DFT results

We ran r²SCAN on interstitial H near the interfaces of ZrO2 on an interfacial SiO2 layer on Si(001) (interface 2 (first one between SiO2 and ZrO2), 2.4 Å into a-ZrO2, bonded to 1 O (charge +1) or 2 Zr (charge -1)) (remark: one site in one model; shallow levels aren't counted) and found that its stable charge with the Fermi level at the VBM of Si is 1 e and its stable charge with the Fermi level at the CBM of Si is -1 e. When interstitial H near the interfaces of HfO2 on an interfacial SiO2 layer on Si(110) (1.2 Å into the Si from interface 1, the upper (110) face of Si against SiO2, bonded to 1 O at charge +1, bonded to 1 Si at charge -1) is calculated with HISS (remark: one site in one model; shallow levels aren't counted; its depth differs with its charge), the stable charge with the Fermi level at the VBM of Si is 1 e and the stable charge with the Fermi level at the CBM of Si is -1 e.